DFT results

## NbVB4 (Immm)
WC results
remark: doubtful: it includes the strain energy of another functional's geometry
mixing energy relative to NbB2 and VB2 in the P6/mmm structure: 27.64 meV atom⁻¹